Simulation summary

Q: What does HSE06@PBE give for AlNbO₄ in P2₁/c, No. 14?
A: The theoretical Eg is 3.56 eV.

Q: What does WC give for Pb2SnSeTe2 in Imm2?
A: The theoretical Eg is 0.23 eV.